| formula | system | method | remark | mean initial-state O 1s binding-energy shift (relative to the same atoms without the defect) [eV] |
|---|---|---|---|---|
| amorphous In-Ga-Zn oxide (In:Ga:Zn = 2:1:3) | 10 non-hydroxyl O atoms (those within 4 Å of the defect) at interstitial H (charge -1; as a hydroxyl; nearest metals In at 2.5 Å, In at 2.5 Å, Zn at 2.9 Å, In at 2.9 Å and Zn at 3.0 Å) | r2SCAN | not checked against measurements; a learned potential made the glass; metals trap two of the electrons, and in HSE06 such forms are almost never as stable as charge +1; includes a lasting rearrangement of the glass; without the cell's charged background, about 0.2 eV higher per unit of positive charge | -0.14 |